Simulation summary

Compound; Method; Remark; Height h of I above the top atoms of the bare surface [Å]; off-centre displacement of the iodine atom [Å]; Nearest-neighbor I–Si distance [Å]; Nearest-neighbor I–Mo distance [Å]; net Bader charge of I [e]; Largest shift in a host atom's position [Å]
I substituting for one Mo atom at a depth of 4.6 Å in Si-terminated hexagonal MoSi2(10-11); rev-vdW-DF2; metastable, as a structure with a displaced host atom lies lower; -3.88; 0.75; 2.54; 2.74; -0.42; 0.73